First-principles data

CH₃C(C)NH₂* → CH₂C(C)NH₂* + H* on Co/Si-terminated CoSi₂(110); harmonic transition-state theory on r2SCAN+rVV10//rev-vdW-DF2 (remark: the same calculation in rev-vdW-DF2 missed its lab check on barriers; the barrier may be too low, as DFT didn't follow the whole path); log10 of the forward rate coefficient in s⁻¹ at 200 °C 0.9; log10 of the forward rate coefficient in s⁻¹ at 300 °C 2.6; log10 of the forward rate coefficient in s⁻¹ at 400 °C 3.9; log10 of the backward rate constant in site⁻¹ s⁻¹ at 300 °C and unit coverages 5.2
short-circuited Au/PbZr₀.₅Ti₀.₅O₃/Au heterostructure (tetragonal P4mm film, all layers (001)-oriented), 16 cation planes thick, ending in (Zr,Ti)O2 below and PbO above, ordered alloy, fcc Au strained to fit the film, abrupt single-domain model, polarized toward the top interface; r2SCAN+rVV10 (remark: not checked against measurements; sensitive to the k-mesh); D-field in the middle of the film 73.6 μC/cm²
α-Al2O3 (space group R-3c), Ga on Al's site next to interstitial Cu, charge 0, spin 1/2, about C3 symmetry, nucleus: O with 3 Al at 1.84 to 2.04 Å and 1 Ga at 1.92 Å, 1.92 Å from the atom with the most spin, mean of 3 alike; HSE06 hybrid DFT (remark: this charge is never the stable one); p contribution to the site's PAW-sphere spin magnetisation 0.025 electrons
platinum (space group Fm3̄m, no. 225), iodine in an interstitial position (Iᵢ), p(I2) = 1 bar, compound formation neglected; RPBE on rescaled r2SCAN geometries (remark: not checked against measurements; run without spin, though r2SCAN would give the crystal moments; the small cell strains the interstitial, raising its energy); log₁₀ solubility of I (I/host atomic ratio) at 100 °C -100.8; log₁₀ solubility of I (I/host atomic ratio) at 400 °C -57.8; log₁₀ solubility of I (I/host atomic ratio) at 800 °C -37.8
interstitial H near the Si(001)/HfO₂ interface, 0.5 Å into the Si from interface 2, the lower (001) face of Si against HfO2, bonded to 1 O at charge +1, bonded to 2 Hf at charge -1; r2SCAN meta-GGA (remark: one site in one model; its depth differs with its charge; the same calculation in HSE06 missed its lab check); defect effective U parameter centered on charge state 0 -2.51 eV
cassiterite (stannic oxide), cobalt replacing tin (Co_Sn), charge -1, spin 2, about D2h symmetry, nucleus: Sn with 6 O at 2.04 to 2.09 Å, 3.15 Å from the atom with the most spin, mean of 2 alike; PBEsol on HSE06 geometries (remark: the isotropic part lacks core polarization); isotropic ¹¹⁹Sn hyperfine coupling constant A_iso 70.6 MHz; ¹¹⁹Sn dipolar hyperfine coupling T (A∥ = a_iso + 2T) 0.69 MHz
dissociation of adsorbed SiH₃Cl into adsorbed SiH₂Cl and H on the I-covered, Si-terminated TaSi₂(101̄2) surface (6.5 I nm⁻²), supercell area of 1.53 nm²; rev-vdW-DF2 (remark: not checked against measurements; the surface itself rearranges; an adsorbed state may be short-lived; the search may have missed a lower arrangement of the layer); ΔE_rxn (species adsorbed separately) 0.80 eV
fluorinated (111)-oriented slab of bixbyite Y₂O₃ with 3.1 × 10¹⁴ fluorine atoms per cm², reaction Y(OCH3)3* → Y vacancy + Y(OCH3)3(g) at a top Y atom (originally bonded to 3 O and 3 F), 1.94 nm² supercell; HSE06-D3(BJ)//r2SCAN+rVV10 (remark: not checked against measurements); E_des of the etch product 8.77 eV
indium gallium zinc oxide (space group R3m, no. 160), magnesium replacing gallium (Mg_Ga), ordered approximant, net defect charge -1 e, 1×10²⁶ defects/m³, e-ph scattering omitted; PBEsol (partly with r2SCAN force constants) + T-matrix and Boltzmann transport (remark: the same calculation in r2SCAN missed its lab check on dopants that give free carriers; the defect's scattering is probably a little low; the real, disordered material conducts heat much less well); average rate of phonon scattering by defects at 1.5 THz from bond-stiffness changes alone 0.25 ns⁻¹; average rate of phonon scattering by defects at 3 THz from bond-stiffness changes alone 9.1 ns⁻¹
SiO₂ (amorphous, ordinary density, from bond switching), reaction Si-O + HBr → Si-Br + H-O of one molecule with one Si-O bond, lowest of all such bonds tested; PBE0-D3(BJ) on r2SCAN+rVV10 geometries (remark: the same calculation in r2SCAN+rVV10 missed its lab check on reaction energies; the glass is a bond-switching model); energy change on reaction, starting from the free gas and the gas-free glass (negative when favoured) -0.20 eV
reaction Ti(N(CH3)2)4* → Ti(N(CH3)2)3* + N(CH3)2* on Si-terminated C54-TiSi2(111) precovered with 8.8 Si per nm², supercell area of 1.82 nm²; rev-vdW-DF2 (remark: this method missed its lab check on clean surfaces' barriers; the barrier may be far too high, as the path may not begin at the reactant's lowest pose; the search may have missed a lower arrangement of the layer); activation energy from the adsorbed reactant 0.53 eV; transition-state energy relative to the gas-phase reactant -1.14 eV
reaction HI* → H* + I* on Al-terminated γ-TiAl(110) precovered with 7.3 I per nm², supercell area of 1.37 nm²; RPBE//rev-vdW-DF2 (remark: the layer has a lower arrangement that the search missed; the surface itself rearranges; counts from the reactant's rearranged layer; the search may have missed a lower arrangement of the layer; may include a further rebuilding of the surface; the clean surface's value is doubtful); ETS(covered) − ETS(clean), both relative to the gas phase 0.91 eV
protonolysis reaction WO(OH)₃F(g) + H₂O(g) → WO(OH)₄(g) + HF(g); ωB97M-V//ωB97X-D3(BJ) (remark: this method missed its lab check on transition metals' reaction enthalpies); 298 K reaction enthalpy 47.3 kJ mol⁻¹; Gibbs free energy of the products relative to the reactants at 100 °C and 1 bar 48.3 kJ mol⁻¹; Gibbs free energy of the products relative to the reactants at 200 °C and 1 bar 48.5 kJ mol⁻¹; Gibbs free energy of the products relative to the reactants at 300 °C and 1 bar 48.6 kJ mol⁻¹; Gibbs free energy of the products relative to the reactants at 400 °C and 1 bar 48.6 kJ mol⁻¹
aluminum nitride, nitrogen-nitrogen pair (Nᵢ–Nᵢ), charge 0, C1 symmetry, local vibrational mode: the 2nd highest of 3, mainly a stretch of N-N; PBEsol at r2SCAN's lattice; harmonic vibrational frequency 1195 cm⁻¹
c-indium(III) oxide, gadolinium replacing indium (Gd_In), indium site of C2 point symmetry, uncharged defect; HSE06 hybrid DFT; d_Gd–O (2 nearest O) 2.22 Å; spring constant along the Gd–O axis for each of the 2 nearest O atoms 6.0 eV/Å²; distance from Gd to each of its 3rd to 4th closest O neighbors 2.26 Å; spring constant for stretching between gadolinium and the 3rd to 4th closest oxygen atoms 5.1 eV/Å²; gadolinium–oxygen separation for the 5th to 6th closest neighbouring oxygen atoms 2.31 Å; bond-stretching force constant k between Gd and its 5th through 6th closest O atoms 3.4 eV/Å²
H/Ru(0001) (1 ML, fcc hollow), C atom (in a molecule with no bond to the surface; bonded to 3 H and N; one of 4 alike) of intact adsorbed SiMe2(NMe2)2, 0.99 nm⁻² coverage; r2SCAN ΔSCF on r2SCAN+rVV10 geometries (remark: its lab check passed, but had no case like this; at best metastable, as a reacted form is lower); C 1s binding energy (referenced to the Fermi level, calibrated to one measured line) 285.26 eV
a-In–Ga–Zn–O with cation ratio In:Ga:Zn = 2:1:3, O atom (neighbours In at 2.16 Å (which has 6 O), In at 2.17 Å (6 O), In at 2.19 Å (5 O), In at 2.20 Å (5 O); 2.98 Å from the defect) at an O vacancy (charge +2; the missing O was bonded to 2 In and 2 Zn; nearest metals In at 2.3 Å, In at 2.6 Å, Zn at 2.7 Å, Zn at 3.0 Å and Zn at 3.1 Å); HSE06 on r2SCAN geometries (remark: such values missed their lab check; a learned potential made the glass; the sign means little, as η is near 1); C_Q (e²qQ/h) of ¹⁷O 1.94 MHz; electric field gradient asymmetry parameter 0.87
TiO2 (space group I41/amd), anatase structure, in tension along [001], other stresses relaxed; r2SCAN meta-GGA; elastic strain energy per atom under a tensile strain of 15% 80.7 meV/atom
monoclinic zirconium dioxide (space group P2₁/c, no. 14), yttrium-nitrogen pair (Y_Zr–N_O), charge -1, spin 1/2, on the O site with 4 Zr at a mean 2.21 Å, about C1 symmetry, nucleus: O with 4 Zr at 2.14 to 2.34 Å, 2.62 Å from the atom with the most spin; HSE06 hybrid DFT (remark: this charge is never the stable one); ¹⁷O isotropic hyperfine coupling constant -12.4 MHz; uniaxial hyperfine constant b of the oxygen-17 nucleus (A∥ = a + 2b) -5.21 MHz; quadrupolar coupling constant χ of oxygen-17 -0.78 MHz; asymmetry parameter η 0.65; local spin population from Voronoi analysis 0.029 electrons; integrated s spin density inside the atomic PAW sphere 0.002 electrons
H-terminated Ge(100)-(2×1) (one H per dimer atom), etch step (*Ge)2(*GeH)Ge• + CF3I(g) → (*Ge)2(*GeH)GeI + CF3(g) (the dangling bond taking I from CF3I), cell area 1.28 nm²; r2SCAN+rVV10 (remark: its k-points omit Γ, so the gap may be too wide); energy of the highest occupied state of the initial slab, referenced to vacuum -4.93 eV; slab conduction band minimum (CBM) including surface states, relative to vacuum, before reaction -4.20 eV; highest occupied energy level of the slab relative to vacuum after the reaction step and removal of any gaseous product -5.19 eV; lowest unoccupied energy level of the slab relative to vacuum after the reaction step and removal of any gaseous product -3.80 eV
amorphous HfO₂ on single-layer WS₂, S atom (bonded to 3 W at 2.37 to 2.38 Å; 3.2 Å from the defect's centre; 1.4 Å into the monolayer WS2 from the other interface) at an S vacancy (charge -1; spin moment 1 μB; 1.5 Å into the monolayer WS2 from the interface) in a stack; PBEsol ΔSCF on HSE06+D3(BJ) geometries (remark: atoms' shifts narrowly missed their lab check; one small model of the interface; the mean of any spin-split line); chemical shift of the S 2p line relative to its mean in defect-free monolayer WS₂ -0.55 eV
Cp adsorbed on Ir(211) precovered with 5.5 O per nm², 1.09 nm² cell; RPBE//rev-vdW-DF2 (remark: the same calculation in rev-vdW-DF2 missed its lab check on clean surfaces); E_form using CH₄ gas and H₂ gas as references 6.33 eV; change in adsorption energy relative to the clean surface (positive = weaker binding) 1.41 eV
HZO (space group Pc, no. 7), nitrogen in an interstitial position (Nᵢ), net spin moment: 0 μB for charge +3, 1 μB for charge +2, metastable defect configuration for charge +3; DD-r2SCAN (remark: the host also self-traps holes; such values missed their lab check); Franck-Condon photoionization energy for hole release from charge +3 2.79 eV
O-vacancy defect with 2 added F near the interface of amorphous HfO₂ on amorphous SiO₂, model 2, z = 1.0 Å into amorphous HfO₂, with z = 0 at interface 1; HISS (remark: one site in one model; a lower structure may be missing; not checked against measurements); passivation energy with respect to molecular F₂ for EF at midgap of amorphous HfO₂ (exothermic < 0) -8.81 eV; passivation energy by reaction with 2 HF molecules and release of H₂, negative if exothermic, Fermi level at midgap of amorphous HfO₂ -2.73 eV
acac overlayer on the (100) face of rhodium, 1.16 nm² cell, acac: acetylacetonate; r2SCAN+rVV10//rev-vdW-DF2 (remark: not checked against measurements; a forced packing, past saturation); ΔEf per adsorbate at θ = 5.2 nm⁻² (ref. CH₄(g), H₂O(g), H₂(g)) 5.69 eV
Ag/Al(100), single adatom at a close-packed step; transition-state theory on r2SCAN+rVV10 (remark: this method missed its lab check on barriers); hop frequency per pathway on the terrace at 25 °C 100 s⁻¹; hop frequency per pathway on the terrace at 100 °C 13000 s⁻¹; hop frequency per pathway on the terrace at 250 °C 3.2e+06 s⁻¹; hop frequency per pathway on the terrace at 400 °C 6.7e+07 s⁻¹
wurtzite beryllia, hydrogen-lithium pair (Hᵢ–Li_Be), lowest-energy configuration for each charge state; HSE06 hybrid DFT (remark: not checked against measurements); donor level (+/0) above Ev 0.14 eV; d(ET − EV)/dp, +1/0 level -1 meV/GPa; pressure coefficient of the (+1/0) transition level relative to the conduction band, as depth below the CBM 51 meV/GPa
adsorbate-free Mo(110), C atom (in C10H24N3W; bonded to N and 3 C; one of 2 alike) of reacted W(NtBu)2(NMe2)2 (split into C10H24N3W (on Mo) and C2H6N (on Mo)), 0.65 nm⁻² coverage; r2SCAN on r2SCAN+rVV10 geometries (remark: other products may be lower); ground-state q_Bader(C) 0.37 e; QTAIM charge of C in the presence of the core hole, including the hole's charge -0.70 e; increase in the adsorbate's Bader electron population with the core hole (an overestimate of the charge transfer) 0.66; range (max − min) of C 1s shifts over like atoms in the initial-state approximation 0.09 eV
amorphous Ga₂O₃, Ga atom (with a share of the trapped electrons; neighbours O at 1.92, 1.97 and 2.11 Å; nearest metal Ga at 2.85 Å; 3.16 Å from the defect) at interstitial H (charge -1; as a hydroxyl; nearest metals Ga at 2.5 Å, Ga at 2.5 Å, Ga at 2.7 Å, Ga at 3.2 Å and Ga at 3.2 Å); r2SCAN meta-GGA (remark: a learned potential made the glass; metals trap two of the electrons); gain ΔNs in sphere-integrated s-state occupation, referenced to the same atom in the defect-free system 0.27
gas-phase reaction CH2CCHCHCHCCH → CHCCHCCHCCH + H2; RPBE//PBE0-D3(BJ) (remark: the same calculation in ωB97M-V missed its lab check on main-group barriers); activation enthalpy at 298 K (one step) 332.7 kJ mol⁻¹
luzonite-type Ga₃AlAs₄, germanium replacing aluminum (Ge_Al), chemically ordered alloy; DD-RSH-CAM (remark: this method missed its lab check); donor level (+/0) above Ev 1.75 eV; donor level (+/0) below Ec 0.14 eV
InAs (space group F-43m) doped with 5.6×10²⁰ cm⁻³ Ti occupying 3.12% of the In sublattice, periodic charge-neutral dopants, lattice of the undoped crystal from vdW-corrected r2SCAN (rVV10), site point group -42m, no spin-orbit coupling; r2SCAN meta-GGA (remark: not checked against measurements; another form is close in energy, and other methods may prefer it); Ti character at the bottom of the conduction band 0.5 %; conduction band edge spin splitting (minority minus majority) 0.008 eV